gaseous AuBr, name: gold monobromide | ωB97M-V//ωB97X-D3(BJ) | Br 4p character of the orbital vacated on vertical ionization: 88 % | Au 5d character of the orbital vacated on vertical ionization: 11 % | root-mean-square (RMS) radius of the orbital from which the electron is removed in vertical ionization: 1.5 Å
Sb substituting for one Si atom at a depth of 0.6 Å in Si-terminated C54 TiSi2(111), shortest axis a, longest axis c, antimony relaxes out of the lattice site | RPBE on rescaled rev-vdW-DF2 geometries (remark: the same calculation in rev-vdW-DF2 missed its lab check on pure metals; the clean surface is partly reconstructed) | substitution energy E_sub with SbH3 gas minus 3/2 H2 as the Sb reservoir and solid Si as the Si reservoir: -1.23 eV | segregation energy relative to the equivalent site 4.4 Å below the surface (negative if this site is favored): -1.49 eV
hydrogenated amorphous silicon carbonitride (SiCN:H) with 39% H (modelled as Si36N22C28H54), one N2 molecule, at one cell's lowest site, centred 2.75 Å from the nearest atom of the undisturbed glass, closest contact N to H 2.65 Å | rev-vdW-DF2 on r²SCAN+rVV10 geometries (remark: not checked against measurements; the glass is a bond-switching model) | ΔE_sol (free gas → dissolved state, negative if exothermic): -0.24 eV
rutile titanium dioxide, Mo at an interstitial site (Mo_i) | r²SCAN with HSE06 band edges (remark: a lower state may be missing; the guest may have taken a host atom's site; an unsure finite-size correction; such peaks were too low in GaN) | PL band maximum ħω_max for radiative capture of a VBM hole in charge state +5: 1.57 eV
grain-boundary S in fcc Ir, S11 (113)[1-10] symmetric tilt boundary, 0.86 nm² per solute atom | r2SCAN (remark: only its sign was checked against measurements) | Rice-Wang embrittlement energy per solute atom, signed negative for embrittlers and positive for cohesion enhancers, solute at its lowest-energy site on either fracture surface: -4.09 eV | ΔW_sep per unit area with the solute on its preferred fracture surface, at the most stable site: -0.76 J m⁻²
diplatinum silicide in I4/mmm, tetragonal, chemical (antisite) disorder, degree of long-range order η = 0.75, 1 for perfect order, 0 for a random alloy | r²SCAN on PBEsol geometries (remark: even the perfect host changes shape in PBEsol, so it may not keep this structure; the lattice partly rebuilt itself on relaxing; a cell changed shape, which a film might not allow) | approximate relative contribution of silicon to the PDOS at EF: 9 % | approximate relative contribution of platinum to the PDOS at EF: 91 %
amorphous In-Ga-Zn oxide (In:Ga:Zn = 1:1:2), Zn atom (bonded to 4 O; to 5 O without the defect; 2.32 Å from the defect) at an O vacancy (charge +2; the missing O was bonded to 1 In and 3 Zn; nearest metals Zn at 2.0 Å, Zn at 2.0 Å, Zn at 2.3 Å, In at 2.4 Å and In at 3.3 Å) | r2SCAN (remark: not checked against measurements; a learned potential made the glass; includes a lasting rearrangement of the glass; without the cell's charged background, about 0.2 eV higher per unit of positive charge; with the core hole its sign may differ) | initial-state Zn 1s core-level shift (CLS) from the mean Zn binding energy in the defect-free film: 0.59 eV | initial-state Zn 1s core-level shift (CLS) from the same atom's binding energy in the pristine structure: 0.61 eV
5-layer stack of BN in Ab Ca Ab Ba Ac stacking, site order: bottom to top, uppercase = anion | HSE06 on r²SCAN+rVV10 geometries (remark: not checked against measurements) | M-point conduction-band minimum (CBM) measured from the upper-surface vacuum level: -0.902 eV | layer 1 contribution to the CBM (layers counted from the bottom): 3 % | layer 2 contribution to the CBM (layers counted from the bottom): 14 % | layer 3 contribution to the CBM (layers counted from the bottom): 33 % | layer 4 contribution to the CBM (layers counted from the bottom): 37 % | layer 5 contribution to the CBM (layers counted from the bottom): 13 %